Simulation summary

Al2PdAu (Fm-3m) (using the Li2PdAu cell parameters) was studied in LDA (VWN), where its density of states N(E) averaged over approximately EF ± 0.2 eV equals 0.192 states/eV per atom.

Within PET-OMAD-S (machine-learned potential), Ti4NbN5 (C2/m) is found to have a formation energy of -1.8 eV/atom.